Simulation summary

r2SCAN with spin-orbit coupling gives cubic strontium titanate a r2SCAN spin splitting at the conduction band minimum of 0.000 meV, a CBM k-linear spin-splitting strength (r2SCAN+SOC) of 0.00 eV Å, a Rashba contribution to the spin texture at the conduction band edge (r2SCAN) of 0.00 % and a ΔE_valley (VBM, r2SCAN) of 0.000 meV.